First-principles data

* tetragonal Ti3ZrAs2 (I4mm): DFT-r2SCAN magnetic moment per atom 0.00 μ_B/atom
* ThZr(CN2)N2 (P-3m1): DFT-r2SCAN magnetic moment per atom 0.00 μ_B/atom
* rhombohedral Ni2RbSe3 (R-3m): r2SCAN+rVV10 magnetic moment per atom 0.00 μ_B/atom
* orthorhombic strontium hydride iodide (SrHI) (Pnma): r2SCAN+rVV10 magnetic moment per atom 0.00 μ_B/atom
* hexagonal AlZr2B2 (P-6m2): DFT-r2SCAN magnetic moment per atom 0.00 μ_B/atom
* cubic Zr3MgP4 (Pm-3m): DFT-r2SCAN magnetic moment per atom 0.00 μ_B/atom
* Ti6OsGe (Pm-3): DFT-r2SCAN magnetic moment per atom 0.48 μ_B/atom
* orthorhombic MnSbO4 (Cmmm): r2SCAN+rVV10 magnetic moment per atom 0.00 μ_B/atom
* Ti2SnB2 (P-6m2): DFT-PBEsol magnetic moment per atom 0.00 μ_B/atom
* tetragonal BiPbRh2Cs (P4/nmm): DFT-r2SCAN magnetic moment per atom 0.00 μ_B/atom
* triclinic CoNiF6 (P-1): r2SCAN+U magnetic moment per atom 0.00 μ_B/atom
* orthorhombic LiGe2N3 (Imm2): r2SCAN+rVV10 magnetic moment per atom 0.00 μ_B/atom
* monoclinic LaCs3I4Br2 (P21/c): r2SCAN+rVV10 magnetic moment per atom 0.00 μ_B/atom
* tetragonal HgRbBr (P4/nmm): DFT-HSE06 magnetic moment per atom 0.00 μ_B/atom
* tetragonal AuKPo2 (P4/mbm): r2SCAN+rVV10 magnetic moment per atom 0.00 μ_B/atom
* MgGa2Se4 (P-3m1): r2SCAN+rVV10 magnetic moment per atom 0.00 μ_B/atom
* hexagonal barium dihydride (BaH2) (P63/mmc): r2SCAN+rVV10 magnetic moment per atom 0.00 μ_B/atom
* rhombohedral Pt7Ir2B (R3m): r2SCANh magnetic moment per atom 0.38 μ_B/atom
* tetragonal Pt6BaKGe2 (I4mm): DFT-r2SCAN magnetic moment per atom 0.00 μ_B/atom
* orthorhombic Pb2SeBr2 (Pnma): r2SCAN+rVV10 magnetic moment per atom 0.00 μ_B/atom
* monoclinic WSrBa2O6 (C2/m): DFT-r2SCAN magnetic moment per atom 0.00 μ_B/atom
* tetragonal bismuth trioxide (Bi2O3) (P-421c): DFT-r2SCAN magnetic moment per atom 0.00 μ_B/atom
* monoclinic palladium diarsenide (PdAs2) (C2/c): DFT-r2SCAN magnetic moment per atom 0.00 μ_B/atom
* InF3 (R-3c): DFT-r2SCAN magnetic moment per atom 0.00 μ_B/atom
* tetragonal PbPt2Y2 (P4/mbm): DFT-r2SCAN magnetic moment per atom 0.00 μ_B/atom
* rhombohedral AlSbF6 (R-3): DFT-r2SCAN magnetic moment per atom 0.00 μ_B/atom
* trigonal BaGaO4B (P3): DFT-r2SCAN magnetic moment per atom 0.00 μ_B/atom
* hexagonal BiAu3Ca3As2 (P-62m): DFT-r2SCAN magnetic moment per atom 0.00 μ_B/atom
* monoclinic BiTlP2S6 (P21): r2SCAN+rVV10 magnetic moment per atom 0.00 μ_B/atom
* tetragonal SrCaO4 (I41/amd): DFT-HSE06 magnetic moment per atom 0.00 μ_B/atom
* hexagonal IrBa (P63/mmc): DFT-PBEsol magnetic moment per atom 0.00 μ_B/atom
* monoclinic Bi3SI3 (P21/m): r2SCAN+rVV10 magnetic moment per atom 0.00 μ_B/atom